Computed values

At the revPBE level, the (1 1 0) facet of rock-salt calcium telluride (film 6.7 angstroms in thickness) (remark: doubtful: it includes the strain energy of another functional's geometry) shows a surface energy of 0.56 J/m2.

According to DFT-PBEsol, neutral Ta on the W site in hexagonal Ta<sub>3</sub>WN<sub>4</sub> (No. 187) (calculated in a cell of 32 atoms) has a density of states within about 0.4 eV of the Fermi level of 0.217 states/eV per atom.

At the SCAN level, the (11-20) facet of trigonal GaBP<sub>2</sub> (No. 156) (film 3.5 angstroms in thickness) shows an electron affinity of 4.35 eV.

At the PBE0 level, a 2D slab of rhombohedral SnBiSbSe<sub>4</sub> (No. 160) (N = 2 layers) (remark: doubtful) shows an electron affinity of 4.71 eV.

At the HSE03 level, a neutral vacant Y site (site 3 of 3) in monoclinic Y<sub>6</sub>InAlN<sub>8</sub> (No. 12) (calculated in a cell of 32 atoms) (remark: doubtful) shows a net spin moment of the cell of 2.996 μB.

According to DFT (r2SCAN), the (100) surface of Al2SeS (Pmn21) (9.4 Å film) has an ionization potential of 5.38 eV.

At the DFT-PBEsol level, the (10-10) facet of rhombohedral CuZn (No. 166) (film 4.5 angstroms in thickness) shows a work function of 4.47 eV.

According to DFT-PBEsol, the (11-20) facet of rhombohedral Cd<sub>5</sub>STe<sub>4</sub> (No. 160) (film 6.8 angstroms in thickness) has a mean distance to the nearest neighbour of 2.688 Å, a distance between the film's outermost nuclei of 5.048 Å and a shortest distance between two atoms of 2.463 Å.

According to DFT-PBEsol, a neutral native C interstitial in rhombohedral ZrNbC<sub>2</sub> (No. 166) (calculated in a cell of 28 atoms) has a density of states within about 0.4 eV of the Fermi level of 0.273 states/eV per atom.

According to MACE-MPA-0 (machine-learned potential), a neutral vacant Ni site in trigonal MnFeNi (No. 156) (pure-element reservoirs, 27-atom supercell) has a formation energy of 1.66 eV.

At the DFT-PBEsol level, a neutral Au vacancy in AuGa2 (Fm-3m) (24-atom cell, Ga-rich) shows a formation energy of 0.83 eV.

According to DFT-PBE, trigonal GaAl<sub>2</sub>P<sub>3</sub> (No. 156) has a formation energy of -0.56 eV/atom.

At the SCAN level, Bi replacing Ge in monoclinic GeSi<sub>5</sub> (No. 12) (1-in-6 replacement) shows a theoretical widest gap near the Fermi level of 0.311 eV and a theoretical gap between filled and empty levels of 0.000 eV.

According to PBE+D3(BJ), Te replacing Se (site 2 of 3) in trigonal Ga<sub>4</sub>Se<sub>3</sub>S (No. 156) (1-in-12 replacement) has a lattice constant a of 3.747 Å, a lattice constant c of 15.88 Å, a mean distance from the doped site to its 3 nearest neighbours of 2.616 Å and a change in volume per atom of 1.644 %.

According to DFT-PBE, a neutral H interstitial in rock-salt InN (Fm-3m) (32-atom cell) has a density of states within about 0.4 eV of the Fermi level of 0.053 states/eV per atom.

According to DFT-PBE, Y2ZnSe4 (Fd-3m) has a formation energy of -1.53 eV/atom.

At the DFT (r2SCAN) level, a neutral vacant N site (next to 6 Hf) in cubic Hf<sub>3</sub>ZrN<sub>4</sub> (No. 221) (calculated in a cell of 32 atoms) shows a density of states within about 0.4 eV of the Fermi level of 0.301 states/eV per atom.

At the HSE06@PBE level, mullite-type Bi<sub>2</sub>Al<sub>4</sub>O<sub>9</sub> shows a theoretical widest gap near the Fermi level of 3.990 eV and a theoretical gap between filled and empty levels of 3.990 eV.

According to DFT-PBEsol, the (1 1 0) facet of half-Heusler titanium nickel tin (film 10.4 angstroms in thickness) has a surface energy of 2.09 J/m2.

At the DFT (LDA) level, a neutral vacant N site (next to 3 Sc and 3 Y) in trigonal YScAlN<sub>3</sub> (No. 156) (pure-element reservoirs, 24-atom supercell) (remark: doubtful: it includes the strain energy of another functional's geometry) shows a formation energy of 4.61 eV.

At the DFT (r2SCAN) level, the (0 0 1) facet of orthorhombic W<sub>2</sub>MoSi<sub>6</sub> (No. 21) (film 13.2 angstroms in thickness) (remark: doubtful: it includes the strain energy of another functional's geometry) shows a surface energy of 2.14 J/m2.

At the MACE-MPA-0 (machine-learned potential) level, monoclinic IrCoSi<sub>2</sub> (No. 4) shows a formation energy of -0.60 eV/atom.

At the EAM (force field) level, the (1 1 0) facet of tetragonal Fe<sub>3</sub>Ni<sub>2</sub> (No. 139) (film 7.1 angstroms in thickness) shows a surface energy of 1.66 J/m2.

At the PBE+D3(BJ) level, a 2D slab of rhombohedral MoAsI (No. 160) (layer count 1) (remark: doubtful) shows an electron affinity of 5.33 eV.

According to DFT (LDA), Ge replacing Al in rhombohedral Mg<sub>2</sub>GaAl<sub>3</sub>O<sub>8</sub> (No. 166) (1-in-6 replacement) (remark: doubtful) has a net spin moment of the cell of 0.268 μB and a largest spin moment on one atom of 0.088 μB.

At the hybrid DFT (HSE06) level, the (11-20) facet of trigonal CdHgSTe (No. 156) (film 8.7 angstroms in thickness) shows a theoretical band gap of 1.92 eV.

According to DFT-PBEsol, the (11-20) facet of rhombohedral scandium aluminate (ScAlO<sub>3</sub>) (No. 160) (film 6.4 angstroms in thickness) has an electron affinity of 2.02 eV.

According to DFT-PBEsol, HfGe5N4O6 (Cm) (remark: doubtful: the cell and its end members may not have kept one structure) has an energy of mixing from Hf3N2O3 and Ge3N2O3 in the Cmcm structure of 64.61 meV/atom.

At the DFT-PBEsol level, a neutral vacant S site (site 4 of 5) in monoclinic Hg<sub>2</sub>Zn<sub>3</sub>S<sub>5</sub> (No. 8) (calculated in a cell of 30 atoms) shows a theoretical widest gap near the Fermi level of 0.402 eV and a theoretical gap between filled and empty levels of 0.402 eV.

According to DFT (LDA), a sheet of WMo2S4Se2 (Cm) (1 layer) has a hole mass (harmonic mean over directions) of 0.553 m_e.

According to DFT-PBEsol, beta-Si3N4 (P63/m) has a lattice constant a of 7.625 Å and a lattice constant c of 2.910 Å. As measured, Si3N4 (P63/m) has a = 7.61, c = 2.92 Å (β).

At the BLYP level, a neutral native Se interstitial in rhombohedral GeSb<sub>2</sub>Se<sub>4</sub> (No. 166) (pure-element reservoirs, 28-atom supercell) (remark: doubtful: it includes the strain energy of another functional's geometry) shows a formation energy of 3.77 eV.